Simulation summary

With GGA-PBEsol, we obtain for the ledge along [1-12] on the (110)-oriented surface of Rh (rhodium) in Fm-3m (stepped (13 11 -1) face without reconstruction, monolayer steps, 13.1 Å terrace width, 6-coordinate Rh atom counting bonds up to 3.20 Å) an outward displacement from the bulk position normal to the vicinal surface of -0.16 Å, an average bond length change relative to bulk of -3.0 % and an εd − EF (occupied states only) of -2.24 eV.
With rev-vdW-DF2, we obtain for HCOO(ads) on Ir(111) with an initial EtCp coverage of 1.2 per nm² (slab area 1.61 × 10⁻¹⁴ cm² per cell) (remark: this method missed its lab check on clean surfaces; the clean surface's cell may differ in width) a shift in adsorption energy vs. the clean surface (positive if weaker) of -0.06 eV.
With transition-state theory on ωB97M-V//r2SCAN+rVV10, we obtain for the reaction O-BiCl2* + Sb(SiMe3)3 → O-BiCl(Sb(SiMe3)2)* + SiMe3Cl (ligand swap with a co-reactant; following O-H* + BiCl3 → O-BiCl2* + HCl; the grafted Bi is bonded to one O of the surface) on α-cristobalite SiO2(101) with 4.9 Q3 silanols (single Si-OH) per nm² (slab model with a 1.63 nm² lateral cell) (remark: not checked against measurements) a log k (base 10, s⁻¹) referenced to the adsorbed state, T = 100 °C of -0.2, a log k (base 10, s⁻¹) referenced to the adsorbed state, T = 200 °C of 2.4, a log k (base 10, s⁻¹) referenced to the adsorbed state, T = 300 °C of 4.1 and a log k (base 10, s⁻¹) referenced to the adsorbed state, T = 400 °C of 5.3.
With r2SCAN+rVV10, we obtain for an O vacancy near the interface of SiO2 on Si-strained Si0.5Ge0.5(001) (0.9 Å into the Si0.5Ge0.5 from interface 1, total charge 0, reaction: Si-Si + HF → Si-F + H-Si) (remark: one path at one site in one model; not checked against measurements) a relative energy of the transition state (zero: separated neutral site and HF gas molecule) of 0.57 eV and a FS energy referenced to the separated reactants, neutral site and gas-phase HF of -1.83 eV.
With harmonic transition-state theory on r2SCAN+rVV10//rev-vdW-DF2, we obtain for the reaction W(C6H6)2* + O* → W(C6H6)* + cyclo[CH(O)CHCHCHCHCH]* on W(110) (remark: the same calculation in rev-vdW-DF2 missed its lab check on barriers; an adsorbate's ring lies on the surface, and has nearly left its metal; only an estimate, as no saddle converged) a log₁₀(k_−1/s⁻¹), reverse step, per site with θ = 1 for each reacting adsorbate, T = 300 °C of -24.3.
With GGA-PBEsol, we obtain for the perovskite phase of LaLuO3 (Pnma phase, (110) film biaxially strained by -2%, pseudocubic setting with a ≤ b) (remark: the same calculation in PBEsol on the r2SCAN+rVV10 structure missed its lab check) an ion-clamped dielectric constant in the a direction of 4.74, an optical dielectric constant along the b axis of 4.74 and a cc component of the high-frequency dielectric tensor ε∞ of 4.50.
Calculations on C-doped BAs (F-43m, 5.7×10²⁰ cm⁻³, 1.56% of B sites substituted) (neutral dopants in a periodic supercell, undoped r2SCAN lattice parameters, without SOC) with HSE06 on r2SCAN geometries (remark: not checked against measurements) yield a Fermi energy referenced to the CBM (RBA, dopant-free host, same electron density) of 0.205 eV and a rigid-band density of states at the Fermi level of the undoped host at the same electron concentration of 4.5e+21 per eV per cm³.
Calculations on the W–Ga complex (W_In–Ga_Zn) in InGaZnO4 (IGZO) in P2/m (cation-ordered structure, In site coordinated by 6 O, average distance 2.19 Å, total magnetic moment 1 μB for q = +3 and 2 μB for q = +2) with HISS (remark: the pair isn't bound at some charges; this method missed its lab check) yield a (+3/+2) level relative to the valence band maximum of 2.77 eV and a (+3/+2) level's depth below the conduction band minimum of 1.28 eV.
With r²SCAN, we obtain for an extra S atom in amorphous Ti42Si8N50 (in one cell, at the highest saddle of the easiest endless path, with nearby atoms Ti 2.15, Ti 2.33, Ti 2.52 Å away, without zero-point energy) (remark: not checked against measurements; for H in metallic glasses such barriers are mostly above the measured ones; a learned potential made the glass) a permeation activation energy (per atom, referenced to gas-phase triplet S2) of 0.34 eV.
Calculations on monoclinic ZrO2, space group P21/c, with Zn on 6.25% and Mo on 6.25% of cation sites (fully relaxed Zr28Zn2Mo2O64 supercell, one special quasi-random structure) with HSE06 on r2SCAN+rVV10 geometries (remark: not checked against measurements) yield an offset of the highest occupied level from that of the polar Pca2_1 phase, aligned at the anions of -0.03 eV and a conduction-band offset relative to the polar Pca21 phase (anion-aligned) of -0.05 eV.
Calculations on the reaction Al(CH3CH(CH2)CH3)3* → Al(CH3CH(CH2)CH3)2* + CH3CH(CH2)CH3* on Al/Ni-terminated NiAl(110) precovered with 7.3 CO per nm² (slab area 1.64 × 10⁻¹⁴ cm² per cell) with harmonic transition-state theory on r2SCAN+rVV10//rev-vdW-DF2 (remark: the same calculation in rev-vdW-DF2 missed its lab check on clean surfaces' barriers; it may split as it lands; the barrier may be far too high, as the top wasn't joined to the reactant; no saddle, as the path falls straight to the products; may be too fast, as any rise to the separated fragments isn't counted) yield a log10(k1/s⁻¹), forward step, T = 200 °C of 2.7, a log10(k1/s⁻¹), forward step, T = 300 °C of 4.2 and a log10(k1/s⁻¹), forward step, T = 400 °C of 5.2.
With LC-ωPBE-D3(BJ)/SMD//B3LYP-D4, we obtain for the cleavage of the Zn–O bond in the Zn(OH)(H2O)2–OZn(OH)(H2O)2 cluster (a model of In, Ga, Zn or Sn oxide, e.g. IGZO or ITO) by aqueous H2PO4⁻ (3 extra explicit H2O, [etchant] = 1 M, incoming ligand coordinates to the metal first) (remark: this method missed its lab check; includes the metal's uptake of water; the metal may hold too few waters; forms with a further bridge, which can be much lower, were left out) a ΔG of TS1 for Zn-O bond formation at 25 °C with respect to the separate reactants of -16.9 kJ mol⁻¹, a G(INT2) − G(separated reactants) at 25 °C (bond intact, new non-aqua ligand on the metal) of -25.3 kJ mol⁻¹ and a Gibbs energy ΔG of the Zn–O bond-breaking transition state TS3 at 25 °C referenced to infinitely separated reactants of -21.4 kJ mol⁻¹.
With r2SCAN on PBEsol geometries, we obtain for randomly placed W atoms on Ir sites in IrAl in Pm-3m (6.1 per 100 lattice sites, or 12% of the Ir sites) a density of states at the Fermi level of 0.23 states/(eV atom).
Calculations on an oxygen vacancy close to the interface between nitrided SiO2 and Si(001) (5.4 Å into a-SiO2 from interface 1, 2 Si neighbors, EF = E_VBM(Si), O2 molecule reference) with HSE (remark: one site in one model; not checked against measurements) yield a formation energy for a defect charge of 0 of 5.04 eV.
Calculations on one triplet O2 molecule in amorphous CaMgSi2O6 (at one cell's lowest site, centred 1.71 Å from the nearest atom of the undisturbed glass, closest contact O to Ca 2.46 Å, at rest) with r2SCAN+rVV10 (remark: a learned potential made the glass; bonds of the glass change; the search can miss sites where the gas takes an electron or reacts) yield a net charge of the molecule from Bader analysis of -0.20 e, an integrated spin density on the molecule divided by the free-molecule value of 0.91, a molecular bond length of 1.245 Å, a greatest distance moved by any atom of the glass of 2.09 Å, an E_strain (glass) of 0.40 eV and a residual E_strain (gas removed) of 0.05 eV.
Calculations on a freestanding [100]-oriented nanowire, 0.45 nm in diameter, of ZrN (zirconium nitride) in Fm-3m (periodic Zr3N3 cell of 6 atoms, current parallel to the wire, at 300 K) with RPBE on rescaled r2SCAN geometries (remark: not checked against measurements; run without spin, though it may be magnetic) yield a ballistic conductance Gb of 1.47 G₀, a ballistic electrical conductance divided by cross-section area of 0.715 ×10¹⁵ S/m², a ballistic conductance per unit area relative to bulk of 0.694 and a (σ/τ)/(σ/τ)_bulk at equal constant τ of 0.324.
Calculations on reconstructed fluorinated h-La2O3(0001) with F, after substitution of 2.5 O nm⁻² by 2 F apiece (periodic surface cell, 1.20 nm² in area) with HSE06//r2SCAN+rVV10 (remark: a rebuilt layer, which a real surface needn't reach) yield a modification-induced vacuum level shift, measured against the potential deep inside the slab of 0.18 eV.
Calculations on an N atom (bonded to 1 H at 1.03 Å, 2 Si at 1.84 to 2.10 Å and 1 Ga at 2.03 Å; 3.4 Å from the defect's centre; 1.3 Å into the amorphous Si3N4 from the interface at the metal face (0001) of Al0.25Ga0.75N) at a Ga dangling bond (backed by three N) (charge -1; 0.5 Å into the Al0.25Ga0.75N from the interface at the metal face (0001) of Al0.25Ga0.75N) in a stack of Si3N4 on the polar planes of Al0.25Ga0.75N with PBEsol ΔSCF on HSE06 geometries (remark: atoms' shifts narrowly missed their lab check; one small model of the interface; the defect has rebonded away from its first site) yield a N 1s core-level shift relative to the same atom in the defect-free structure of -1.02 eV, a N 1s initial-state shift referenced to the same atom without the defect of -0.90 eV and a N 1s ΔBE, final-state part (with defect minus without, same atom) of -0.12 eV.
With r²SCAN, we obtain for an O atom (bonded to 3 Ga and 1 Zn; to 2 Ga and 1 Zn without the defect; 3.26 Å from the defect) at an O vacancy holding two H (charge +2; as one H on metal and a hydroxyl; the missing O was bonded to 2 Ga and 1 Zn; nearest metals Ga at 1.8 Å, Ga at 1.9 Å, Zn at 2.6 Å, Ga at 2.9 Å and Ga at 3.7 Å) in a-InGaZnO (In:Ga:Zn = 1:4:1) (remark: such values missed their lab check; a learned potential made the glass) an electric quadrupole coupling constant C_Q of the O-17 nucleus of 2.34 MHz and an asymmetry parameter η of the electric field gradient tensor of 0.69.
Calculations on an In atom (bonded to 6 O at 2.06 to 2.44 Å) in a-InGaZnO (In:Ga:Zn = 4:1:1) (no defects, quench #7) with HSE06 on r2SCAN geometries (remark: such values missed their lab check, which had only other elements; a learned potential made the glass; the sign means little, as η is near 1) yield a quadrupole coupling constant C_Q of ¹¹⁵In of 179 MHz.
Calculations on the F–B complex (F_O–B_Mg) in MgO (magnesium oxide) (charge +1, spin 1/2, about Cs symmetry, nucleus: B with 3 O at 1.51 to 1.53 Å and 3 Mg at 2.53 to 2.54 Å, part of the defect and with the most spin) with HSE (remark: in a test radical the isotropic part was over 25% off the all-electron value) yield a ¹¹B isotropic HFCC of 597 MHz and a dipolar hyperfine coupling T of ¹¹B (A∥ = a_iso + 2T) of 37.1 MHz.
With r2SCAN+rVV10 on rev-vdW-DF2 geometries, we obtain for an ordered monolayer of the carboxylic acid C7H6O2 (R-COOH → RCOO* + ½ H2, R = phenyl) on unpassivated θ-TaN(0001), Ta-terminated (remark: not checked against measurements; the uncoated surface has a lower, rebuilt form; a small difference, which magnifies errors; at one density or more, a carboxylate has bent over, and binds through its carbon too; at one density or more, a ring has leant over, and binds through its carbons) an energy change per molecule added on taking the packing density from 3.36 to 3.84 per nm² (negative if energy is released) of -3.3 eV.
Calculations on an O atom (neighbours Zn at 1.86 Å (which has 4 O), In at 2.08 Å (6 O), In at 2.14 Å (4 O); 2.7 Å from the defect) at an O vacancy (charge 0; the missing O was bonded to 2 In, 1 Ga and 1 Zn; nearest metals In at 1.4 Å, Ga at 1.7 Å, In at 2.5 Å, Zn at 2.6 Å and In at 3.5 Å) in a-InGaZnO (In:Ga:Zn = 10:1:1) with r2SCAN with a full core hole (remark: such values missed their lab check; a learned potential made the glass) yield an O K-edge absorption onset shift relative to the same atom without the defect of -0.30 eV and a change in oxygen K-edge X-ray absorption centroid energy from that of the same atom without the defect of 0.35 eV.
With r²SCAN, we obtain for Re on Al's site in CuAu-ordered GaAlAs2 in P-4m2 (an ordered alloy) a closest rhenium–arsenic distance, charge state -1 of 2.40 Å and a displacement of Re from the lattice site in charge state -1 of 0.09 Å.
Calculations on In-site Cd in cubic indium oxide (charge +1, spin 1, on the In site with 6 O at a mean 2.19 Å, about C2 symmetry, nucleus: O with 1 Cd at 2.15 Å and 3 In at 2.18 to 2.21 Å, 2.84 Å from the atom with the most spin, mean of 2 alike) with HSE (remark: a lower, rearranged state exists) yield a p-orbital spin population in the atom's PAW sphere of 0.095 electrons.
With transition-state theory on rev-vdW-DF2//r2SCAN+rVV10, we obtain for the ligand transfer F* + BCl3 → Cl* + BFCl2, which hands Cl to a top Hf atom (originally bonded to 6 F; already with 2 Cl in place of as many F) on (100) HfF4 (periodic surface cell, 1.52 nm² in area) (remark: r2SCAN+rVV10 missed its lab check on barriers; other bonds change too; this method's largest rise lies between other states) a log10 of the gas-surface reaction rate per open site in s⁻¹ at 1 Torr and 150 °C, gas phase as the initial state of -5.0, a log10 of the gas-surface reaction rate per open site in s⁻¹ at 1 Torr and 250 °C, gas phase as the initial state of -3.8, a log10 of the gas-surface reaction rate per open site in s⁻¹ at 1 Torr and 350 °C, gas phase as the initial state of -3.0, a common logarithm of the elementary-step rate constant in s⁻¹ at 150 °C, referenced to the adsorbed state of 3.6, a common logarithm of the elementary-step rate constant in s⁻¹ at 250 °C, referenced to the adsorbed state of 5.0 and a common logarithm of the elementary-step rate constant in s⁻¹ at 350 °C, referenced to the adsorbed state of 6.0.
With rev-vdW-DF2//r2SCAN+rVV10, we obtain for the etch step (*N)SiF3 + HCl(g) → *NH + SiClF3(g) (HCl breaking the last Si-N back bond; once the site has reacted with 2 HF) on amorphous Si3N4 surface terminated with 4.3 NH2 and 4.3 NH per nm² (Si site, reactant r(Si-F) = 1.57, 1.58, 1.59 Å and r(Si-N) = 1.68 Å, rupture of the 1.68 Å bond, A_cell = 1.16 nm²) (remark: not checked against measurements; a proton is already shared or passed in the adsorbed state; one patch of a glass that a learned potential made; one site of one small amorphous model; the reference surface relaxed to a lower form; the surface is metastable, as it has a lower form) an adsorption energy of the pre-reaction complex (negative if exothermic) of -1.03 eV.
Calculations on gaseous IrMe3 (name: trimethyliridium) with binary-encounter-Bethe (BEB) theory on G0W0 levels//ωB97X-D3(BJ) (remark: not checked against measurements) yield a total EI cross section (8 eV) of 0.0579 Å², a total EI cross section (10 eV) of 1.05 Å², a total EI cross section (12 eV) of 2.17 Å², a total EI cross section (15 eV) of 4.51 Å², a total EI cross section (20 eV) of 8.80 Å² and a total EI cross section (30 eV) of 14.3 Å².
With r²SCAN, we obtain for the Mg–B complex (Mg_Ga–B_Ga) in GaN (gallium nitride) (charge 0, C1 symmetry, local vibrational mode: the 4th highest of 9, mostly of atoms other than the defect's B, in a phonon gap) a fraction of the mode's kinetic energy on one N atom 1.49 Å from the defect B atom of 0.36, a fraction of the mode's kinetic energy on one N atom 1.53 Å from the defect B atom of 0.26 and a fraction of the mode's kinetic energy on one N atom 1.55 Å from the defect B atom of 0.22.
With r2SCAN+rVV10, we obtain for non-polar orthorhombic (Pbcn) HfO2 with Ca on 3.12% of the cation sites and Mo on 3.12% of the cation sites (stress-free, one quasi-random Hf30CaMoO64 cell) an ECN of Ca of 5.9, a mean bond length around Ca of 2.267 Å, an ECN of Hf of 5.8, a mean bond length around Hf of 2.078 Å, an ECN of Mo of 5.4 and a mean bond length around Mo of 1.902 Å.
With harmonic transition-state theory on optB88-vdW//rev-vdW-DF2, we obtain for the reaction Cu(P(CH3)3)(acac)* → Cu(CH3C(O)CHC(CH2)O)(P(CH3)3)* + H* on Al-terminated θ-CuAl2(001) precovered with 5.5 CH3 per nm² (1.83 nm² cell, acac: acetylacetonate) (remark: the same calculation in rev-vdW-DF2 missed its lab check on clean surfaces' barriers; the surface itself rearranges; the layer rearranges into a higher form than its reference, and a lower one may exist; may be too fast, as any rise to the separated fragments isn't counted) a log10(sr) at 300 °C, with sr the reactive sticking coefficient without blocking by the layer of 0.0.
Calculations on the loss of one H atom from adsorbed CH3OH to the Mo(321) surface, leaving CH2OH* and H*, at a fluorine precoverage of 10.8 atoms per nm² (slab area 1.11 × 10⁻¹⁴ cm² per cell) with harmonic transition-state theory on r2SCAN+rVV10//rev-vdW-DF2 (remark: the same calculation in rev-vdW-DF2 missed its lab check on clean surfaces' barriers) yield a log10(k1/s⁻¹), forward step, T = 200 °C of 3.4, a log10(k1/s⁻¹), forward step, T = 300 °C of 5.1, a log10(k1/s⁻¹), forward step, T = 400 °C of 6.3, a log₁₀(k_−1/s⁻¹), reverse step, per site with θ = 1 for each reacting adsorbate, T = 300 °C of 9.3 and a log10(sr) at 300 °C, with sr the reactive sticking coefficient without blocking by the layer of -6.4.